Computed values

r²SCAN+rVV10 run on one HF molecule on free-standing monolayer h-BN with a triangular 16-atom hole (ten B and six N) whose 12 rim atoms are replaced by O, the relaxed defect's two sides differ, and one is called the upper, in its physisorption well on the way out below finished: largest displacement of an atom of the sheet = 0.07 Å, net spin moment = 0.00 μB
r²SCAN+rVV10 run on one H2 molecule on free-standing graphene with a trivacancy, at the equilibrium physisorption geometry (remark: the molecule can also react with the sheet) finished: largest displacement of an atom of the sheet = 0.01 Å, net spin moment = 1 μB